Computed values

Q: What does GGA-PBEsol give for Al3P2As (C222)?
A: The volume is 21.2 A^3/atom.